Simulation summary

When scheelite-type lutetium arsenate is calculated with r²SCAN+D3(BJ)-ATM, the lowest optical phonon at the zone centre (negative if imaginary) is 121.7 cm⁻¹, the mean electronic relative permittivity is 3.789, the long-wavelength refractive index (mean over directions) is 1.947 and the birefringence (extraordinary less ordinary index) is -0.045. When monoclinic MgSnSSe in C2/m, No. 12 is calculated with HSE06, the mean distance from Sn to its 6 nearest neighbours is 3.001 Å. When tetragonal Sn2PbSi in I-42d, No. 122 (+2% uniaxial strain parallel to [110]) is calculated with MACE-MPA-0 (machine-learned potential), the lowest optical phonon at the zone centre (negative if imaginary) is 23.72 cm⁻¹. We ran SevenNet-l3i5 (machine-learned potential) on tetragonal Ti2N2O in I4/mmm, No. 139 and found that its lowest optical phonon at the zone centre (negative if imaginary) is 173.3 cm⁻¹.